Calculations on CdY₂S₄ thiospinel with PBEsol yield a cell volume per atom of 24.6 Å^3/atom.
With PET-OMAD-S (machine-learned potential), we obtain for Ir₂CoRuSi₈ (space group P2/m) (under 2.5 GPa pressure) a cell volume per atom of 14.2 Å^3/atom.
Calculations on Fe₃Li₂TeO₈ (space group P6₃mc) (under 4.5 GPa pressure) with PBE (remark: doubtful) yield a magnetization M of 0.82 μB per atom.
With GW (G0W0@PBE), we obtain for TaScO₄ (space group P4̄m2) (in the unit cell of YTaO₄) a theoretical direct band gap of 3.903 eV.
With PBE+D3(BJ), we obtain for ZrSeTe (space group Pm) a calculated density of 6.091 g/cm3, a mean NN distance of 2.749 angstrom, a cell parameter a of 6.590 angstrom, a cell parameter along the b axis of 3.792 angstrom, a lattice constant c of 13.10 angstrom and a ∠(a, c) of the conventional cell of 97.39 deg.
Calculations on CdVO3 (space group Cmmm) with LDA yield a min. optical phonon freq. at Γ (imag. as negative) of -186.6 1/cm.
With PBEsol, we obtain for Cd2GeSiO6 (space group R3) (+1.6% uniaxial strain along [0001]) a cell volume per atom of 10.9 Å^3/atom.
Calculations on Mo3WS8 (space group Imm2) (+0.75% uniaxial strain along [001]) with GFN1-xTB (tight binding) yield an electron effective mass m* of 0.83 m_0.
Calculations on Ni₃Co₃Mg₂C₂ (space group P4̄m2) ((001)-plane biaxial strain: +1.5%) with LDA yield a cell volume per atom of 10.5 Å^3/atom.
Calculations on Ag2InSbO5 (space group P4mm) with r2SCAN yield a near-Fermi-level density of states (DOS, window half-width ≈ 0.2 eV) of 0.481 states/eV per atom.
With LDA, we obtain for 1T-PtSe₂ (under 2 GPa pressure) a near-Fermi-level density of states (DOS, window half-width ≈ 0.2 eV) of 0.255 states/eV per atom.
Calculations on Bi₂Lu (space group Cmce) with PW91 yield a cell volume per atom of 30.1 Å^3/atom.